{"compound": "orthorhombic CrVO4", "space_group": "Cmcm", "system": "(112) surface, ending in half a plane of O over half a plane of O and O", "method": "r²SCAN+U", "occupied surface-state level above the bulk VBM [eV]": 0.92, "unoccupied surface-state position below the conduction band edge [eV]": 0.72, "half the trace of the surface stress tensor (tensile positive) [N/m]": 0.2}
{"compound": "GeS2", "space_group": "P42/nmc", "system": "Sb on Ge's site", "method": "r²SCAN+rVV10 with HSE06 band edges", "transition level ε(+/0) measured from the VBM [eV]": 1.12, "transition level ε(+/0) measured down from the CBM [eV]": 1.14, "transition level ε(0/-) measured from the VBM [eV]": 1.36, "transition level ε(0/-) measured down from the CBM [eV]": 0.91}
{"compound": "monoclinic calcium vanadium oxide (CaV₂O₄)", "space_group": "P2₁/c", "method": "r²SCAN+U", "nearest-neighbour bond length d(V–O) [Å]": 1.96, "nearest-neighbour bond length d(Ca–O) [Å]": 2.34}
{"compound": "rhombohedral barium aluminum phosphide (Ba₃Al₃P₅)", "space_group": "R3̄c", "method": "r²SCAN+rVV10", "enthalpy of formation [eV/atom]": -1.12}